Task: estimate the Boltzmann equation in PET-MAD, on a structure that the potential relaxed and DFT didn't result for Lu2Cu6In3GaO12 in P-31m (temperature: 300, grain: 50).
Answer: share of the heat-carrying phonons' scattering that is by four-phonon collisions at 300 K by the Boltzmann equation in a learned potential 12.8 %, free path beyond which half of the heat is carried at 300 K by the Boltzmann equation in a learned potential 120.2 nm, lattice thermal conductivity along a at 300 K by the Boltzmann equation in a learned potential 12.10 W/(m K), lattice thermal conductivity along b at 300 K by the Boltzmann equation in a learned potential 12.10 W/(m K) and mean lattice thermal conductivity in grains of 50 nm at 300 K by the Boltzmann equation in a learned potential 4.24 W/(m K)

Q: What does Boltzmann equation in PET-OMat, on a structure that the potential relaxed and DFT didn't give for Mg4VO5 in R-3m (temperature: 300)?
A: The share of the heat-carrying phonons' scattering that is by four-phonon collisions at 300 K by the Boltzmann equation in a learned potential is 11.0 %, the free path beyond which half of the heat is carried at 300 K by the Boltzmann equation in a learned potential is 14.3 nm, the lattice thermal conductivity along a at 300 K by the Boltzmann equation in a learned potential is 20.42 W/(m K), the lattice thermal conductivity along b at 300 K by the Boltzmann equation in a learned potential is 20.42 W/(m K) and the lattice thermal conductivity along c at 300 K by the Boltzmann equation in a learned potential is 14.21 W/(m K).